First-principles data

According to r2SCAN, Ag6TiF12 (R-3, No. 148) has a net magnetic moment of 0.11 μB per atom.
At the r2SCAN level, Mo5Cr3 (Cmmm, No. 65) shows a net magnetic moment of 0.10 μB per atom.
According to r2SCAN, Y9Mg4Ru (P63/mmc) has a net magnetic moment of 0.09 μB per atom.
At the r2SCAN level, Hf4Fe7Ge6 (Im-3m, No. 229) shows a net magnetic moment of 0.00 μB per atom.
At the r2SCAN level, K3Pu(BO3)2 (C2/m) shows a net magnetic moment of 0.42 μB per atom.
At the r2SCAN+U level, ordered Na0.5Li0.5TiO2 (P1, No. 1) shows a net magnetic moment of 0.00 μB per atom.
At the r2SCAN+U+rVV10 level, MoIBr3 (C2/m, No. 12) shows a net magnetic moment of 0.40 μB per atom.
According to r2SCAN, RhPd14Sb (Amm2, No. 38) has a net magnetic moment of 0.27 μB per atom.